Computed values

1. GeSe in P6_3mc, at 2 GPa: DFT (LDA) effective mass of electrons 1.07 m₀
2. TiSiO4 in P63mc: DFT-PBEsol effective mass of electrons 2.80 m₀
3. Sr3HfTiO7 in I4mm, +1% (110) biaxial strain: DFT-PBEsol effective mass of electrons 0.65 m₀
4. beta-quartz SiO2, uniaxial strain ε = +0.5% along [1-100]: DFT-r2SCAN effective mass of electrons 0.52 m₀ [measured: SiO2 (amorphous): electron mass = 0.5 m_e (film, tunnelling effective mass, thermally grown thin oxide, Fowler-Nordheim tunnelling)]
5. Cs4CdNi3F12 in R-3m, +3.6% biaxial strain in the (0001) plane: DFT-PBEsol (remark: doubtful) effective mass of electrons 6.61 m₀
6. Mg3HgZn2O6 in P3m1: DFT-r2SCAN effective mass of electrons 0.32 m₀
7. Cd2ZnS2Se in P3m1, +2.25% biaxial strain parallel to (0001), zero out-of-plane strain: DFT (LDA) effective mass of electrons 0.08 m₀
8. LaLuO3 in P3m1: DFT-r2SCAN effective mass of electrons 1.16 m₀
9. ZrTiO4 in Pmn2_1, -1.5% biaxial strain parallel to (001), zero out-of-plane strain: DFT-PBE (remark: doubtful) effective mass of electrons 1.47 m₀
10. Mg2GeSiN4 in Pc: PBE+D3 effective mass of electrons 0.29 m₀
11. InGaAl2P4 in Pm, uniaxial strain ε = +1.5% along [010]: DFT-PBEsol effective mass of electrons 0.28 m₀
12. cubic BaZrO3, +3% biaxial strain parallel to (001), zero out-of-plane strain: DFT-r2SCAN effective mass of electrons 0.54 m₀